First-principles data

We ran HSE on Nb on Th's site in Rb4ThMo4O16 (C2/c) and found that its trap level E<sub>t</sub> − E<sub>v</sub> (1+/0) is 3.51 eV, its trap depth E<sub>c</sub> − E<sub>t</sub> (1+/0) is 1.63 eV, its trap level E<sub>t</sub> − E<sub>v</sub> (0/1−) is 4.37 eV and its trap depth E<sub>c</sub> − E<sub>t</sub> (0/1−) is 0.78 eV.
We ran DD-RSH-CAM on C on Zr's site in monoclinic ZrO2 (P21/c) and found that its trap level E<sub>t</sub> − E<sub>v</sub> (2−/3−) is 5.54 eV and its trap depth E<sub>c</sub> − E<sub>t</sub> (2−/3−) is 0.73 eV.
When the point defect F<sub>Se</sub> in ordered Cd<sub>0.25</sub>Zn<sub>0.75</sub>Se (No. 115) (Wyckoff position 2g (0, 0.5, 0.14)) is calculated with r2SCAN+rVV10 with HSE06 band edges (remark: further charges may be stable), the spectral width of the emission at T = 300 K (h⁺ capture, initial q = -1) is 0.37 eV.
We ran r2SCAN with HSE06 band edges on Ti vacancy in Pb5ZrTi4O15 (Cmm2) (site 4e at 0 0.3 0.45, in the growth that favours it most) (remark: further charges may be stable) and found that its formation energy (E<sub>F</sub> = E<sub>g</sub>/2) is 0.68 eV.
When the (110) surface of Ti3Sn (Cmcm) (ending in TiSn over Ti) is calculated with r²SCAN, the average surface stress (f<sub>xx</sub> + f<sub>yy</sub>)/2 (positive in tension) is -0.2 N/m.
We ran HSE on interstitial Mg in MgSO4 (Pnma) (remark: further charges may be stable) and found that its trap level E<sub>t</sub> − E<sub>v</sub> (2+/0) is 4.58 eV and its trap depth E<sub>c</sub> − E<sub>t</sub> (2+/0) is 3.27 eV.
When the (0001) surface plane of CrTiP (No. 189) (terminated by Ti<sub>3</sub>P over Cr<sub>3</sub>P<sub>2</sub>) is calculated with r²SCAN, the work function Φ is 3.52 eV.
We ran r²SCAN on the (100) surface plane of AlIrTiMg (No. 216) (terminated by TiAl over MgIr and, on the other side, terminated by MgIr over TiAl) and found that its average surface energy is 2.08 J/m² and its average of the principal surface stresses (mean of both faces, tension positive) is 4.2 N/m.
When the point defect N<sub>O</sub> in BiBa<sub>2</sub>SbO<sub>6</sub> (No. 148) is calculated with r2SCAN with HSE06 band edges, the trap level E<sub>t</sub> − E<sub>v</sub> (0/1−) is 0.77 eV and the trap depth E<sub>c</sub> − E<sub>t</sub> (0/1−) is 2.10 eV.
When S on N's site in AlN (Fm-3m) is calculated with r2SCAN with HSE06 band edges, the N<sub>unpaired</sub> (q = +1) is 0.00, the N<sub>unpaired</sub> (q = 0) is 1 and the N<sub>unpaired</sub> (q = -1) is 2.
When the (0001) surface of Ba3NiRu2O9 (P63/mmc) (ending in half a plane of Ni over BaO3) is calculated with r2SCAN+U, the E − E<sub>VBM</sub> of occupied surface states is 0.37 eV and the average surface stress (f<sub>xx</sub> + f<sub>yy</sub>)/2 (positive in tension) is -0.7 N/m.
When the (110) surface plane of PbBa (No. 63) (terminated by Ba over Pb) is calculated with r²SCAN, the displacement of surface barium atoms away from the middle of the slab is -0.26 Å.
When the (110) surface of Zr3TiN (C2/m) (ending in half a plane of N over Ti and, on the other side, ending in half a plane of N over Zr) is calculated with r²SCAN, the average surface energy is 2.00 J/m² and the average of the principal surface stresses (mean of both faces, tension positive) is 1.1 N/m.
When Cl migration by the vacancy mechanism in CdTe (zinc-blende, on Te's site, paired with a vacancy of Te, charge +1) is calculated with HSE (remark: The lowest form's or the saddle's largest moves, in the smaller cell and then in HSE06, add up to over 0.8 Å, so HSE06's value is less sure; this method missed its lab check), the ΔE<sub>m</sub> for three-dimensional migration is 1.59 eV.
When the (0001) surface plane of AlFe<sub>2</sub> (No. 164) (terminated by half a layer of Al over Fe) is calculated with r²SCAN, the surface energy is 2.45 J/m².
We ran r²SCAN on a random alloy of Sc0.25Hf0.75CoGe (Pnma) and found that its enthalpy of formation is -0.64 eV atom⁻¹.
When the point defect Fe<sub>Na</sub> in NaCsTe (No. 129) is calculated with r2SCAN+rVV10 with HSE06 band edges, the N<sub>unpaired</sub> (q = +2) is 5, the N<sub>unpaired</sub> (q = +1) is 4 and the N<sub>unpaired</sub> (q = 0) is 3.
We ran r²SCAN on ZrGe<sub>2</sub> (No. 63) and found that its d<sub>NN</sub>(Ge–Ge) is 2.57 Å and its closest Zr–Ge contact distance is 2.78 Å.
When Ru interstitial migration in tetragonal TiSrO<sub>3</sub> (q=+1, unpaired electrons: 1) is calculated with RPA+ on r2SCAN's orbitals (remark: The search reached its limit of time before it had tried every likely hop, so a lower path is likelier than usual; The lowest form's or the saddle's largest moves, in the smaller cell and then in HSE06, add up to over 0.8 Å, so HSE06's value is less sure; r2SCAN's gap at that k-point is only 0.22 eV in one structure, and the RPA is unsure at small gaps; r2SCAN's own value at that k-point differs by 0.49 eV from that with the cell's usual sampling, so the defect's levels disperse or its state differs; The program warned of lost_moment; this method missed its lab check), the ΔE<sub>m</sub> for three-dimensional migration is 1.83 eV.
We ran r²SCAN on a nearest-neighbor Y<sub>Hf</sub>–V<sub>O</sub> pair in o-HfO<sub>2</sub> (No. 29) and found that its pair binding energy (Y<sub>Hf</sub>[0] + V<sub>O</sub>[2+] → (Y<sub>Hf</sub>-V<sub>O</sub>)[2+], energy cost of separating the pair) is 0.42 eV, its pair binding energy (Y<sub>Hf</sub>[1−] + V<sub>O</sub>[2+] → (Y<sub>Hf</sub>-V<sub>O</sub>)[1+], energy cost of separating the pair) is 0.71 eV, its pair binding energy (Y<sub>Hf</sub>[1−] + V<sub>O</sub>[1+] → (Y<sub>Hf</sub>-V<sub>O</sub>)[0], energy cost of separating the pair) is 0.60 eV, its pair binding energy (Y<sub>Hf</sub>[1−] + V<sub>O</sub>[0] → (Y<sub>Hf</sub>-V<sub>O</sub>)[1−], energy cost of separating the pair) is 0.06 eV and its pair binding energy (Y<sub>Hf</sub>[1−] + V<sub>O</sub>[2−] → (Y<sub>Hf</sub>-V<sub>O</sub>)[3−], energy cost of separating the pair) is -0.06 eV.
When the point defect F<sub>Te</sub> in Be<sub>3</sub>ZnTe<sub>4</sub> (No. 215) is calculated with r2SCAN with HSE06 band edges, the zero-phonon line (ZPL) for electron capture at q = 0 is 1.71 eV, the Franck–Condon shift for electron capture at charge 0 is 1.36 eV, the mean phonon energy ħω for electron capture at q = 0 is 16 meV, the Huang–Rhys factor S (lower bound, electron capture, q = 0) is 85.8 and the configuration-coordinate crossing-point barrier for electron capture by the 0 charge state is 0.02 eV.
We ran HSE on the (111) surface plane of Bi<sub>2</sub>BaO<sub>6</sub> (No. 70) (terminated by O over Ba, from the bulk band edges) and found that its E<sub>vac</sub> − E<sub>CBM</sub> is 5.14 eV.
We ran r²SCAN on the (100) surface plane of Cu<sub>2</sub>SiSe<sub>2</sub>S (No. 36) (terminated by Se over Cu) and found that its average surface stress (f<sub>xx</sub> + f<sub>yy</sub>)/2 (positive in tension) is 0.2 N/m.
When the (110) surface of HgCdSe2 (I-42d) (ending in HgCdSe2 over HgCdSe2, from the bulk band edges) is calculated with r2SCAN+rVV10, the E<sub>vac</sub> − E<sub>CBM</sub> is 5.56 eV.
We ran r2SCAN with HSE06 band edges on Mg on In's site in Cu3In2GaSe6 (C2) (site 2a at 0 0.5 0, in the growth that favours it most) and found that its formation energy (charge 0, Fermi level at VBM) is 0.68 eV and its formation energy (charge -1, Fermi level at VBM) is 0.72 eV.
We ran RPA+ on r2SCAN's orbitals on Pt interstitial migration in bixbyite In<sub>2</sub>O<sub>3</sub> (q=+2) (remark: r2SCAN's barrier changed by +0.32 eV from the smaller supercell to the larger, so it may not be converged in the cell's size; this method missed its lab check) and found that its ΔE<sub>m</sub> for three-dimensional migration is 1.38 eV.
When a dilute Y dopant in Ti<sub>7</sub>SiN<sub>8</sub> (No. 225) is calculated with r²SCAN (remark: it replaces Si; with a chemical potential of 0.0 eV for the replaced atom), the solution energy relative to the elemental solute is -3.19 eV.
When the (001) surface plane of Mg<sub>4</sub>CaSi<sub>3</sub> (No. 123) (terminated by half a layer of Ca over Si) is calculated with r²SCAN, the surface energy is 1.11 J/m².
When the (010) surface plane of MgCaB<sub>14</sub> (No. 74) (terminated by half a layer of CaMg over B) is calculated with r²SCAN, the surface energy is 2.44 J/m².
We ran r2SCAN+rVV10 on a self-trapped electron polaron in Cd<sub>2</sub>HgTe<sub>2</sub>Se (No. 36) (remark: no self-trapped carrier was found) and found that its trapping energy is 0.00 eV.
When a neutral Ag vacancy in Ag3PSe4 (Pmn21) (site 4b at 0.2 0.28 0.38, Ag-rich) is calculated with r²SCAN, the ΔE<sub>f</sub> without atomic relaxation is 0.79 eV.
When Mg on Si's site in Si2ON2 (Cmc21) is calculated with HSE, the zero-phonon line (ZPL) for electron capture at q = -1 is 4.73 eV, the Franck–Condon shift for electron capture at charge -1 is 1.13 eV, the mean phonon energy ħω for electron capture at q = -1 is 96 meV, the Huang–Rhys factor S (lower bound, electron capture, q = -1) is 11.8, the configuration-coordinate crossing-point barrier for electron capture by the -1 charge state is 2.86 eV and the free-to-bound emission peak (radiative electron capture, initial q = -1) is 3.60 eV.